At the r2SCAN level, CsNa2PO4 (I-42m) (remark: doubtful) shows a harmonic average of the effective mass of holes over crystal directions of 2.067 mₑ. At the r2SCAN level, andalusite (Al2SiO5) (+1.8% shear strain between [100] and [001]) shows a harmonic average of the effective mass of holes over crystal directions of 3.212 mₑ, an E_strained − E_unstrained of 0.918 meV atom⁻¹ and a shear stress component of 1.522 GPa.